Calculated properties

Within r²SCAN, a neutral Si vacancy in tetragonal SiS2 [I-42d] (Si-rich) is found to have a change of net moment of 0.0 μB.